Calculated properties

Calculations on PdTlRbF₃Br in Pm, no. 6 with GAM (remark: doubtful) yield a hole effective mass m_h* harmonically averaged over directions of 2.530 mₑ.
Calculations on beryllium cadmium sulfide (Be₄CdS₅) in I4̄m2, no. 119 with MN15-L (remark: doubtful) yield a hole effective mass m_h* harmonically averaged over directions of 0.727 mₑ.
With HLE16, we obtain for ZnSr₂O₂Br₂ in C2/m, no. 12 a hole effective mass m_h* harmonically averaged over directions of 2.535 mₑ.
Calculations on Ti₃Si₄C₇ in R3m, no. 160 with r2SCAN meta-GGA yield a hole effective mass m_h* harmonically averaged over directions of 0.746 mₑ.
With rSCAN, we obtain for TlK₂AsCl₆ in R3, no. 146 a hole effective mass m_h* harmonically averaged over directions of 0.410 mₑ.
Calculations on Al5P4As in Imm2 with r2SCAN meta-GGA yield a hole effective mass m_h* harmonically averaged over directions of 0.449 mₑ, a VRH shear modulus G of 50.80 GPa, a VRH-averaged elastic modulus E of 127.8 GPa, a Poisson's ratio ν_H in the Hill approximation of 0.258 and a Vickers hardness H_V from an empirical formula of 7.670 GPa.
With DFT (PBEsol), we obtain for lutetium gallium aluminum oxide (LuGa₂AlO₆) in R3̄, no. 148 a hole effective mass m_h* harmonically averaged over directions of 2.189 mₑ, a VRH shear modulus G of 94.55 GPa, a VRH-averaged elastic modulus E of 240.7 GPa, an elastic tensor component C11 of 373.2 GPa and an elastic tensor component C12 of 142.7 GPa.
Calculations on Be₂Ge₂PAs₃ in C2, no. 5 with PBEsol+D3(BJ) yield a hole effective mass m_h* harmonically averaged over directions of 0.215 mₑ.